Calculated properties

* amorphous In-Ga oxide (In:Ga = 1:2), H atom (of a hydroxyl; nearest O at 1.013 and 1.65 Å; its O has Ga at 1.85 Å (which has 4 O), In at 2.35 Å (6 O), In at 2.49 Å (6 O)) at interstitial H (charge +1; as a hydroxyl; nearest metals Ga at 2.4 Å, In at 2.8 Å, Ga at 2.8 Å, In at 3.0 Å and Ga at 3.1 Å): DFT-r2SCAN (remark: such values missed their lab check, which had only other elements; a learned potential made the glass) ²H quadrupole coupling C_Q (eQV_zz/h) 0.169 MHz, electric field gradient asymmetry parameter 0.05
* a-InZnO (In:Zn = 2:1), H atom (of a hydroxyl; nearest O at 0.992 and 1.74 Å; its O has In at 2.14 Å (which has 5 O), In at 2.24 Å (6 O)) at two interstitial H from a split H2 (charge 0; as one H on metal and a hydroxyl; the metals nearest to either H are Zn at 1.6 Å, Zn at 1.7 Å, In at 2.6 Å, Zn at 2.6 Å and In at 2.6 Å): HSE06 on r2SCAN geometries (remark: such values missed their lab check, which had only other elements; a learned potential made the glass) ²H quadrupole coupling C_Q (eQV_zz/h) 0.214 MHz, electric field gradient asymmetry parameter 0.06